Computed values

According to DFT-HSE06, As on Si's site next to F on O's site in α-quartz SiO2 (P3221) (in its lowest form at each charge) (remark: the pair may not be bound; not checked against measurements) has a thermodynamic transition level ε(+2/0) relative to the valence band maximum at a hydrostatic volumetric strain of -1.5% of 1.720 eV, a thermodynamic transition level ε(+2/0) relative to the valence band maximum at a hydrostatic volumetric strain of +1.5% of 1.585 eV, an ε(+2/0) − E_VBM at -2% biaxial (001) strain of 1.839 eV, an ε(+2/0) − E_VBM at +2% biaxial (001) strain of 1.463 eV, a thermodynamic transition level (+2/0) relative to the valence band maximum, uniaxial stress along [100] giving -1% strain, energetically preferred orientation of 1.708 eV and a thermodynamic transition level (+2/0) relative to the valence band maximum, uniaxial stress along [100] giving +1% strain, energetically preferred orientation of 1.615 eV.